First-principles data

r2SCAN+rVV10 run on amorphous SiO2 surface at a coverage of 4.1 OH per nm², surface O atom (bonded to Si, and to N of the adsorbate; 1.1 Å below the adsorbate-free surface's top heavy atom) beside adsorbed atomic N, surface coverage 0.69 nm⁻² (remark: one small patch, and a learned potential made the glass; the surface is metastable, as it has a lower form; a bond of the surface opens) finished: O-Si bond distance = 1.70 angstrom, bond length between surface O and adsorbate N = 1.37 angstrom